{"compound": "tetragonal InZn2AgTe4", "space_group": "I-4", "system": "temperature: 600, bands: hse06, carriers: electrons, doping: 19", "method": "phonons at Γ and the response to a field (r²SCAN+rVV10)", "DC dielectric constant specified in the AMSET settings": 11.3, "effective polar-mode energy Epo [meV]": 22}